Simulation summary

formula & space group & functional & result \\
\hline
MgNiMnF₆ & P-31c, #163 & r2SCAN+U & electron density-of-states effective mass 17 m0; N_c at room temperature 1.8e+21 per cm³; energy distance to the next-lowest conduction band with the same spin orientation 0.00 eV; energy offset to the CBM of the other spin channel 0.67 eV; effective hole mass 7.0 m0; m_dh* 17 m0 \\
La₃Rh₄Sb₄ & Immm, #71 & r²SCAN & calculated band gap with SOC 0.00 eV \\